Relaxed structures from a DFT study of one NH3 molecule on free-standing monolayer h-BN with a 16-atom hole (four rings, fused as in pyrene) whose 10 rim atoms each carry one H; the relaxed defect's two sides differ

They can include metastable forms, forms that only their symmetry keeps from distorting, and reference structures, such as a clean host or a free molecule. Many lattices were held, and may come from another functional. Learned potentials proposed many of the starting structures, and made any amorphous part.

A sheet (56 B, 13 H and 57 N atoms), relaxed in r2SCAN+rVV10:
126
Lattice="19.9864 0 0 -9.9932 17.3087 0 0 0 14" pbc="T T F"
H 19.013 0.705 6.184
H 16.616 1.94 6.855
B 15.585 2.539 6.915
H 0.63 3.003 6.948
H 18.106 3.012 6.862
N -1.87 4.018 6.894
N 15.607 3.966 6.925
B -0.622 4.701 6.948
B 16.864 4.691 6.923
H 16.476 0.073 7.016
N 18.907 0.167 7.04
B 14.374 0.353 7.019
N 14.365 1.808 6.976
B 13.112 2.524 7.011
N 0.623 4.011 6.967
N 13.114 3.967 7.005
B 1.873 4.684 7.039
B 11.867 4.687 7.046
B 14.36 4.691 6.976
N -3.124 6.135 6.968
N -0.622 6.144 6.993
N 14.364 6.131 7.001
B 13.117 6.85 7.042
B -1.873 6.856 6.998
B 0.627 6.854 7.043
B 15.615 6.853 7.001
N -4.372 8.294 7.04
N -1.873 8.297 7.041
N 5.586 16.917 7.032
B 9.372 0.359 7.122
B 11.87 0.357 7.072
N 4.387 1.808 7.139
N 6.879 1.805 7.145
N 9.373 1.803 7.115
N 11.867 1.802 7.055
H 2.137 1.884 7.102
B 3.149 2.525 7.108
B 5.641 2.532 7.139
B 8.129 2.525 7.13
B 10.621 2.523 7.083
N 3.129 3.952 7.086
N 5.629 3.969 7.133
N 8.124 3.967 7.126
N 10.62 3.966 7.078
B 4.378 4.687 7.113
B 6.878 4.691 7.132
B 9.373 4.687 7.105
N 1.878 6.128 7.062
N 4.375 6.127 7.118
N 6.874 6.13 7.133
N 9.371 6.129 7.109
N 11.868 6.129 7.057
B 3.124 6.85 7.102
B 8.122 6.85 7.127
B 10.62 6.848 7.092
B 5.623 6.851 7.132
N 0.627 8.296 7.075
N 3.126 8.292 7.119
N 5.624 8.292 7.139
N 8.121 8.29 7.134
N 10.619 8.289 7.11
N 13.118 8.29 7.072
B -3.122 9.016 7.057
B -0.623 9.016 7.073
B 1.876 9.015 7.109
B 4.374 9.015 7.136
B 6.872 9.014 7.141
B 9.369 9.007 7.13
B 11.869 9.006 7.103
B 14.366 9.013 7.072
N 9.37 10.449 7.141
N 11.869 10.448 7.126
N -5.622 10.455 7.105
N -3.122 10.456 7.094
N -0.624 10.457 7.105
N 1.875 10.455 7.128
N 4.375 10.455 7.143
N 6.874 10.456 7.144
B -4.37 11.176 7.112
B -1.872 11.178 7.11
B 0.626 11.177 7.124
B 3.124 11.176 7.138
B 5.623 11.18 7.143
B 8.123 11.176 7.145
B 10.62 11.157 7.143
B 13.116 11.173 7.128
N -4.37 12.615 7.138
N -1.873 12.619 7.132
N 0.624 12.618 7.134
N 3.121 12.615 7.135
N 5.625 12.619 7.136
N 8.135 12.622 7.147
B -3.122 13.341 7.141
B -0.624 13.34 7.134
B 1.874 13.339 7.13
B 4.371 13.337 7.125
B 6.875 13.353 7.129
N -0.624 14.783 7.135
N 1.869 14.781 7.117
N 4.357 14.773 7.099
N 6.83 14.768 7.098
H 7.684 15.308 7.087
B -1.87 15.504 7.144
B 0.625 15.503 7.12
B 3.12 15.502 7.092
B 5.608 15.496 7.077
N -1.872 16.949 7.143
N 0.626 16.947 7.106
N 3.122 16.947 7.059
H 9.739 16.884 7.107
B 4.389 0.376 7.153
B 6.876 0.362 7.15
N -6.881 12.62 7.151
N 10.621 12.604 7.16
B -5.618 13.339 7.154
B 9.379 13.319 7.162
B 11.861 13.318 7.166
H -8.173 14.514 7.182
H 9.426 14.512 7.176
N -5.573 14.756 7.171
N -3.117 14.785 7.152
H -6.445 15.259 7.179
B -4.368 15.503 7.162
N -4.377 16.957 7.16
H -6.664 17.129 7.155
H 18.962 0.821 7.816

A sheet (56 B, 13 H and 57 N atoms), relaxed in r2SCAN+rVV10:
126
Lattice="19.9864 0 0 -9.9932 17.3087 0 0 0 14" pbc="T T F"
H 16.428 0.121 5.825
H 7.694 15.254 5.843
N 6.82 14.758 5.923
N 5.57 16.919 5.919
B 5.603 15.497 5.968
B 14.361 0.36 6.053
N 14.363 1.811 6.117
H 16.625 1.95 6.105
N 5.621 12.616 6.14
N 8.133 12.622 6.108
B 6.869 13.343 6.052
B 9.379 13.319 6.135
H 9.427 14.515 6.101
N 4.356 14.776 6.092
N 3.116 16.949 6.143
B 11.866 0.36 6.227
N 11.865 1.804 6.236
B 13.111 2.527 6.2
B 15.589 2.541 6.162
N 13.116 3.968 6.25
N 6.873 10.456 6.224
N 9.369 10.451 6.229
B 5.621 11.178 6.219
B 8.121 11.175 6.185
B 10.62 11.16 6.245
N 3.121 12.618 6.246
N 10.62 12.608 6.216
B 4.368 13.338 6.156
N 1.869 14.784 6.25
B 3.116 15.503 6.158
B 10.62 2.525 6.303
N 10.62 3.968 6.307
N 15.611 3.962 6.28
B 9.373 4.689 6.347
B 11.868 4.689 6.285
B 14.364 4.69 6.282
N 9.371 6.131 6.328
N 11.869 6.13 6.299
N 14.366 6.13 6.322
B 10.62 6.85 6.305
B 13.119 6.85 6.314
B 8.122 6.851 6.341
N 8.121 8.292 6.298
N 10.619 8.292 6.291
N 13.118 8.292 6.325
B 6.871 9.015 6.292
B 9.369 9.009 6.272
B 11.87 9.008 6.302
N 4.374 10.457 6.292
N 11.869 10.451 6.295
B 3.123 11.178 6.303
B 13.116 11.176 6.34
B 1.873 13.341 6.282
B 11.861 13.323 6.279
H -8.172 14.518 6.264
B 0.624 15.506 6.312
N 0.624 16.949 6.303
B 9.371 0.362 6.371
N 9.373 1.805 6.367
B 8.13 2.528 6.425
N 8.125 3.969 6.404
B 6.879 4.693 6.44
B 16.873 4.68 6.382
N -3.122 6.13 6.395
N 6.874 6.133 6.398
B 15.619 6.85 6.362
B -1.873 6.855 6.441
B 5.623 6.853 6.411
N -4.371 8.294 6.379
N -1.874 8.299 6.432
N 3.126 8.294 6.421
N 5.624 8.294 6.353
B -3.122 9.017 6.408
B -0.623 9.017 6.435
B 1.876 9.017 6.417
B 4.373 9.015 6.357
B 14.368 9.014 6.357
N -5.622 10.458 6.372
N -3.123 10.459 6.413
N -0.624 10.46 6.415
N 1.876 10.459 6.369
B -4.371 11.179 6.403
B -1.873 11.18 6.417
B 0.625 11.179 6.38
N -6.882 12.624 6.354
N -4.371 12.618 6.426
N -1.873 12.623 6.419
N 0.624 12.622 6.352
B -5.619 13.343 6.426
B -3.122 13.344 6.441
B -0.624 13.343 6.386
N -0.623 14.786 6.38
B -1.87 15.507 6.434
N -1.871 16.951 6.439
B 6.878 0.365 6.504
N 6.882 1.808 6.5
H 18.159 2.998 6.502
N -1.867 4.008 6.477
N 5.631 3.973 6.517
B -0.626 4.702 6.52
B 4.378 4.69 6.536
N -0.623 6.147 6.491
N 1.879 6.131 6.528
N 4.377 6.13 6.479
B 0.627 6.856 6.494
B 3.123 6.851 6.48
N 0.628 8.299 6.453
N -5.574 14.759 6.496
N -3.117 14.788 6.472
H -6.445 15.264 6.508
B -4.368 15.506 6.518
N 4.394 1.813 6.645
B 5.644 2.536 6.554
H 0.592 3.005 6.582
N 0.619 4.014 6.582
N 3.132 3.957 6.607
B 1.869 4.683 6.578
N -4.373 16.959 6.568
B 4.395 0.381 6.656
B 3.154 2.532 6.681
H -6.654 17.132 6.739
H 2.145 1.896 6.772
H -0.06 0.322 6.969
N 19.233 0.984 7.31
H 18.423 0.434 7.583
H -0.375 1.362 8.175

A sheet (56 B, 13 H and 57 N atoms), relaxed in r2SCAN+rVV10:
126
Lattice="19.9864 0 0 -9.9932 17.3087 0 0 0 14" pbc="T T F"
H 18.635 0.437 6.209
H 0.215 0.446 6.652
H 2.145 1.89 6.809
H 0.58 3.003 6.821
B 4.394 0.377 6.92
N 19.295 0.857 6.861
N 4.393 1.808 6.909
B 3.154 2.527 6.866
H 18.169 3.003 6.891
N -1.864 4.012 6.918
N 0.621 4.012 6.854
N 3.134 3.953 6.897
B -0.621 4.704 6.905
B 1.87 4.68 6.896
H -6.657 17.128 6.869
B 6.878 0.362 7.029
N 6.883 1.805 7.018
B 5.644 2.533 6.97
N 5.632 3.969 6.986
B 4.379 4.687 6.959
B 6.88 4.69 7.041
B 16.876 4.681 7.011
N -3.12 6.129 7.028
N -0.62 6.148 6.958
N 1.881 6.128 6.951
N 4.378 6.127 6.999
B 3.125 6.848 6.998
B -1.87 6.855 7.006
B 0.63 6.855 6.975
N -1.871 8.298 7.039
N 0.631 8.298 7.025
N 3.128 8.291 7.05
B -0.62 9.015 7.046
B -4.366 15.503 7.038
N -4.374 16.956 6.993
B 9.373 0.359 7.116
N 9.375 1.802 7.109
B 8.131 2.525 7.065
B 10.623 2.523 7.141
N 8.127 3.966 7.07
N 10.622 3.965 7.132
N 13.119 3.966 7.149
N 15.613 3.96 7.09
B 9.375 4.686 7.108
B 11.87 4.686 7.139
B 14.367 4.688 7.113
N 6.877 6.13 7.068
N 9.374 6.128 7.121
N 11.871 6.127 7.135
N 14.369 6.128 7.098
B 5.625 6.849 7.055
B 8.124 6.848 7.111
B 10.623 6.846 7.138
B 13.122 6.847 7.122
B 15.622 6.848 7.071
N -4.368 8.292 7.082
N 5.626 8.291 7.1
N 8.123 8.289 7.145
N 13.121 8.289 7.129
B -3.119 9.015 7.069
B 1.878 9.015 7.059
B 4.375 9.012 7.1
B 6.874 9.012 7.147
B 14.371 9.011 7.111
N -5.619 10.454 7.12
N -3.12 10.457 7.085
N -0.621 10.458 7.079
N 1.878 10.456 7.105
B -4.367 11.176 7.103
B -1.87 11.178 7.088
B 0.628 11.177 7.107
B 3.126 11.175 7.15
B 13.119 11.172 7.146
N -6.879 12.62 7.148
N -4.368 12.615 7.1
N -1.87 12.62 7.099
N 0.627 12.619 7.137
B -5.616 13.34 7.104
B -3.12 13.341 7.09
B -0.622 13.34 7.12
N -5.572 14.757 7.061
N -3.115 14.785 7.07
N -0.622 14.783 7.126
H -6.443 15.26 7.053
B -1.869 15.504 7.09
N -1.87 16.949 7.079
B 11.868 0.358 7.197
N 11.868 1.802 7.182
N 14.367 1.808 7.23
H 16.628 1.945 7.195
B 13.114 2.525 7.187
B 15.591 2.539 7.173
N 10.622 8.288 7.155
B 9.372 9.005 7.167
B 11.873 9.005 7.152
N 9.372 10.448 7.2
N 11.872 10.447 7.167
N 4.377 10.454 7.151
N 6.877 10.454 7.195
B 5.624 11.176 7.2
B 8.125 11.172 7.223
B 10.623 11.156 7.198
N 3.124 12.616 7.194
N 10.623 12.604 7.224
B 1.875 13.339 7.178
B 4.372 13.336 7.247
B 11.864 13.319 7.195
H -8.17 14.514 7.213
N 1.872 14.781 7.199
B 0.626 15.503 7.162
B 3.12 15.501 7.248
N 0.626 16.947 7.161
N 3.121 16.947 7.248
B 14.365 0.358 7.289
N 5.626 12.615 7.253
N 8.136 12.62 7.272
B 6.874 13.342 7.303
B 9.383 13.316 7.268
H 9.432 14.512 7.294
N 4.362 14.774 7.286
H 16.438 0.123 7.422
N 6.83 14.761 7.375
H 7.706 15.258 7.408
B 5.611 15.496 7.352
N 5.579 16.919 7.376
H 19.046 0.53 7.791
